formula  space group  case  method  remark  lowest stable charge state [e]
InP  -  Cr$_{\mathrm{i}}$  HSE06  a lower state may be missing; a further charge may be stable; this method missed its lab check  0.00
ScAl7N8  Cm  La on Sc's site, an ordered alloy  DD-RSH-CAM  -  0.00
zinc-blende SiC  -  La$_{\mathrm{C}}$  r2SCAN with HSE06 band edges  this method missed its lab check  0.00
alpha-Ga2O3  R-3c  Gd on Ga's site  DD-RSH-CAM  -  0.00
AlN  -  Mo$_{\mathrm{i}}$  r2SCAN with HSE06 band edges  a lower state may be missing; a further charge may be stable  0.00
wurtzite CdSe  P6$_3$mc  C$_{\mathrm{i}}$  r2SCAN+rVV10 with HSE06 band edges  a lower state may be missing  0.00
GaInZnO$_4$  R3m  Ir$_{\mathrm{Ga}}$  HSE06  a charge may not be stable  -1
2H-WSe$_2$  -  Ga$_{\mathrm{W}}$  r2SCAN+rVV10 with HSE06 band edges  a charge may not be stable; this method missed its lab check  -3
InSb  -  Cu$_{\mathrm{In}}$  DD-RSH-CAM  a further charge may be stable; a charge may not be stable; this method missed its lab check  -2
Si2CN4  Aea2  F on N's site, on the 8b site with 1 C neighbours at a mean 1.21 Å  DD-RSH-CAM  a further charge may be stable  0.00
ordered Hf$_{0.5}$Zr$_{0.5}$O$_2$  Cmmm  In$_{\mathrm{Hf}}$  HSE06  a lower state may be missing; a further charge may be stable; not checked against measurements  -1
rhombohedral GeTe  -  Cl$_{\mathrm{i}}$  DD-RSH-CAM  a lower state may be missing; the guest may have taken a host atom's site; this method missed its lab check  -1
alpha-Si$_3$N$_4$  P31c  Zn$_{\mathrm{i}}$  DD-RSH-CAM  a lower state may be missing; the guest may have taken a host atom's site; a further charge may be stable; the carriers may be the host's own; a charge may not be stable; this method missed its lab check  -4
ordered InAs$_{0.25}$P$_{0.75}$  P$\bar{4}$3m  Mo$_{\mathrm{i}}$, an ordered alloy  r2SCAN+rVV10 with HSE06 band edges  a lower state may be missing  0.00
InAs  -  Sr$_{\mathrm{In}}$  DD-RSH-CAM  this method missed its lab check  -1
Si2ON2  Cmc21  Au on Si's site  DD-RSH-CAM  a further charge may be stable  -5